Computed values

Formula	Space group	Case	Method	Remark	Result
titanium monoaluminide (TiAl)	#123	F interstitial migration, along [001], where transport is fastest, 1 bar F2 atmosphere, treated as an ideal dilute solution without compound formation	r2SCAN+rVV10 + harmonic transition-state theory on rescaled r2SCAN geometries and vibrations	not checked against measurements; run without spin, though r2SCAN would give the crystal moments; beyond the dilute limit, so only a formal value	base-10 logarithm of the permeability in atoms per meter per second at 100 °C 37.5; base-10 logarithm of the permeability in atoms per meter per second at 400 °C 29.1; base-10 logarithm of the permeability in atoms per meter per second at 800 °C 25.2
TiN(100) from a bare start, with 2.8 N per nm² substituted, each by 3 F	-	removal of one surface atom as Ti(g), 0.71 nm² surface cell	r2SCAN+rVV10	not checked against measurements; a rebuilt layer, which a real surface needn't reach; an upper bound	E_removal (easiest site found, any ligands from the surface) 6.90 eV
isolated neutral Ba–Lu diatomic system	-	collision treated classically, repulsive wall only, lowest state found, as a function of relative translational energy	scalar-relativistic ωB97M-V	not checked against measurements	transport cross section at 100 eV 5.87 Å²; transport cross section at 300 eV 3.71 Å²; transport cross section at 1000 eV 2.10 Å²; transport cross section at 3000 eV 1.18 Å²
Ir vacancy in the (311) surface of fcc Ir	-	unreconstructed surface	r2SCAN + transition-state theory with r2SCAN vibrations	this method missed its lab check on pure metals' adatoms	log10 D_defect (cm²/s) at 300 °C, ∥ [0-11] -18.0; log10 of the surface mass-transport diffusivity δD (cm³/s) at 100 °C along [0-11] -42.8; log10 of the surface mass-transport diffusivity δD (cm³/s) at 300 °C along [0-11] -31.1; log10 of the surface mass-transport diffusivity δD (cm³/s) at 400 °C along [0-11] -27.8
elemental silicon (Si)	#227	K in an interstitial site at the intrinsic (111) stacking fault, charge state +1, relative to its most stable bulk site	PBEsol on rescaled r2SCAN geometries (VASP)	not checked against measurements	E_site at d = 1.6 Å from the fault center (next to 6 Si) -1.473 eV
amorphous Ga-Zn oxide (Ga:Zn = 1:1)	-	O atom (bonded to 2 Ga and 2 Zn at 1.85 to 2.11 Å), defect-free, quenched sample 2	LAK on r2SCAN geometries	such values missed their lab check; a learned potential made the glass	oxygen-17 quadrupolar coupling C_Q 1.75 MHz
bare Mo(110)	-	full inhibitor layer of octylphosphonic acid (bound by OctPO3H2 → PC8H18O3* + ½ H2), 1.54 nm² cell, 5.9 molecules per nm²	RPBE//r2SCAN+rVV10	r2SCAN+rVV10 missed its lab check on layers' densities and losses	layer-averaged reaction energy per molecule 0.08 eV; reaction energy of putting back the most weakly held molecule 3.53 eV
am-InGaZnO4 with a surface OH concentration of 6.9 per nm²	-	C atom (in a molecule with no bond to the surface; bonded to 3 C and Ru; one of 2 alike) of intact adsorbed Ru(EtCp)2, coverage 0.86 × 10¹⁴ cm⁻²	r2SCAN ΔSCF on r2SCAN+rVV10 geometries	not checked against measurements; one small patch, and a learned potential made the glass; the surface is metastable, as it has a lower form	core-level C 1s binding-energy shift (relative to C bonded to 3 C and Ru in gaseous Ru(EtCp)2) -0.41 eV; initial-state part of the C 1s shift (relative to C bonded to 3 C and Ru in gaseous Ru(EtCp)2) 0.37 eV; final-state (screening) part of the C 1s shift (relative to C bonded to 3 C and Ru in gaseous Ru(EtCp)2) -0.78 eV
P_N in free-standing monolayer h-BN	-	-	HSE	such sites, shapes and spins missed their lab check	net spin magnetic moment (q = 0) 0.0 Bohr magnetons; nearest-neighbor distance of the P atom (to B) in the 0 charge state 1.88 angstrom; net Bader charge of P in the 0 charge state -0.61 e; net spin magnetic moment (q = -1) 1 Bohr magnetons; nearest-neighbor distance of the P atom (to B) in the -1 charge state 1.91 angstrom; net Bader charge of P in the -1 charge state -0.67 e
OH-covered Cu2O(100) (5.6 bridging OH per nm²), a model for native Cu oxide	-	reaction O-H* + Mo(C6H6)2 → O-Mo(C6H6)(C6H6·H)*, 1.43 nm² supercell	rev-vdW-DF2//r2SCAN+rVV10	r2SCAN+rVV10 missed its lab check on barriers; a lower path may exist; a structure isn't fully relaxed	ETS relative to the separated reactants 0.83 eV
tBuCOOH adsorbed on bare Cu(111)	-	coverage 1.14 per nm², intact	r2SCAN+rVV10	this method missed its lab check	E_ads (negative for stable adsorption) -0.83 eV
gas-phase dissociative ionization e⁻ + AlCpCl2 → AlCpCl + Cl⁺ + 2 e⁻	-	-	ωB97M-V//ωB97X-D3(BJ)	not checked against measurements	reaction threshold energy from thermochemistry at 0 K 17.90 eV
Sn-substituted anatase TiO2 (6 Sn on Ti sites per 8 formula units)	-	stress-free C2/m structure, one SQS configuration	DD-PBE0 on r2SCAN+rVV10 geometries	not checked against measurements	computed band-gap energy 4.62 eV
amorphous Si3N4 film surface with NH2 and NH site densities of 4.3 and 4.3 nm⁻², respectively	-	reaction [C2H2N3]* + MoO2Cl2 → Cl* + [C2H2N3]MoO2Cl at a full inhibitor layer of 1,2,4-triazole (bound by triazole + NH2* → C2H2N3* + NH3; 3.4 per nm²), 1.16 nm² supercell, gas pressure 10 Pa	transition-state theory on ωB97M-V//r2SCAN+rVV10	not checked against measurements; an unconfirmed saddle; its edge-sharing tetrahedra may be unusually reactive; one patch of a glass that a learned potential made; the slab has a lower form; with estimated vibrations	log10 of the site-normalised net rate (s⁻¹) at 250 °C, parallel reactions not considered -5.2; log10 of the site-normalised net rate (s⁻¹) at 400 °C, parallel reactions not considered -4.2; log10 of the site-normalised net rate (s⁻¹) at 550 °C, parallel reactions not considered -3.5
quartz (silicon(IV) oxide)	#154	P substitutional on Si, charge +1, atom: O with 1 P at 1.53 Å and 1 Si at 1.67 Å, 1.5 Å from the defect	r2SCAN ΔSCF	such values missed their lab check	O 1s XPS chemical shift relative to the defect-free host 2.43 eV; initial-state term of ΔEB(O 1s) (defective minus perfect crystal) 2.44 eV; final-state relaxation contribution to the O 1s BE shift from the perfect-lattice value -0.01 eV
gaseous CoMe2⁺	-	triplet, cation of: dimethylcobalt	ωB97X-D3(BJ)	-	central atom–ligand distance d(Co–C) 1.895 angstrom; bond angle ∠(C–Co–C) 80 degrees
isolated neutral Y–Cd diatomic system	-	lowest electronic state found, interaction energy divided by the bare nuclear Coulomb repulsion	scalar-relativistic r2SCAN	not checked against measurements	interatomic screening function at 2.2 Å separation 0.000181; interatomic screening function at 2.4 Å separation 7.63e-05; interatomic screening function at 2.6 Å separation 2.01e-05; interatomic screening function at 2.8 Å separation -9.32e-06; interatomic screening function at 3 Å separation -2.95e-05
Si dangling-bond defect (nearest neighbors: two O, one Si) near the Si0.75Ge0.25(110)/SiO2 interface with the Si0.75Ge0.25 epitaxially strained to Si	-	1.4 Å from interface 1 on the amorphous SiO2 side	HSE	one site in one model	net spin magnetic moment in charge state +1 0.00 Bohr magnetons; closest-neighbor bond length of the Si atom, to O, charge state +1 1.577 angstrom; IAO partial charge on Si (charge state +1) 1.40 e
isolated neutral Mg–Tl diatomic system	-	lowest electronic state found, interaction energy divided by the bare nuclear Coulomb repulsion	scalar-relativistic r2SCAN	not checked against measurements	interatomic screening function at 0.25 Å separation 0.164; interatomic screening function at 0.3 Å separation 0.127; interatomic screening function at 0.35 Å separation 0.0998; interatomic screening function at 0.4 Å separation 0.0799; interatomic screening function at 0.45 Å separation 0.0644; interatomic screening function at 0.5 Å separation 0.0521
gaseous RhCp(PMe3)	-	name: (cyclopentadienyl)(trimethylphosphine)rhodium	ωB97M-V//ωB97X-D3(BJ)	a ground state's spin is unsure	GS spin multiplicity 3
gas-phase reaction In(OtBu)3 + H2S → In(OtBu)2(SH) + tBuOH	-	-	transition-state theory on ωB97M(2)//PBE0-D3(BJ)	not checked against measurements; the reactants first form a complex; the barrier from the reactants' complex may be much higher	lg(k′/s⁻¹) at 200 °C and 100 Pa coreactant partial pressure, pseudo-first-order 6.5; lg(k′/s⁻¹) at 300 °C and 100 Pa coreactant partial pressure, pseudo-first-order 5.7; lg(k′/s⁻¹) at 400 °C and 100 Pa coreactant partial pressure, pseudo-first-order 5.2
the gas-phase dissociative electron attachment e⁻ + SiMe3Cl → SiMe3⁻ + Cl	-	-	B2GP-PLYP-D3(BJ)//ωB97X-D3(BJ)	not checked against measurements	reaction threshold energy from thermochemistry at 0 K 4.22 eV
zinc-blende SiGe	F-43m	Se on Si's site, an ordered alloy, net spin 0 μB at charge +2 and 1 μB at charge +1	HISS	-	configuration-coordinate difference ΔQ between the q = +2 and q = +1 equilibrium geometries 0.60 amu^½ Å; largest single-atom relaxation between charge states +2 and +1 0.02 angstrom
gas-phase reaction [Pb(OH)2]2 → 2 Pb(OH)2	-	-	r2SCAN-D4//PBE0-D3(BJ)	not checked against measurements	dissociation enthalpy at 298 K 168.3 kJ/mol